| compound | case | functional | remark | ⁹¹Zr nuclear quadrupole coupling constant (NQCC) [MHz] | local spin population from Voronoi analysis [electrons] |
|---|---|---|---|---|---|
| monoclinic zirconia | Ca-Si pair (Ca_Zr–Si_Zr), charge -1, spin 1/2, about C1 symmetry, nucleus: Zr with 7 O at 2.07 to 2.28 Å, 2.18 Å from the atom with the most spin | DD-PBE0 on HSE06 geometries | this charge is never the stable one | 13.5 | 0.000 |